First-principles data

With r2SCAN, for its lowest face, we obtain for ScTi3V4W4B8C4 (space group Amm2, orthorhombic) a surface energy of 2.56 J/m² and a work function of 4.37 eV.